Calculations on Ag3AlGa2S6 (P31m) with DFT (PBEsol) (remark: doubtful) yield a mean high-frequency relative permittivity of 9.824 and a direction-averaged n(0) of 3.134.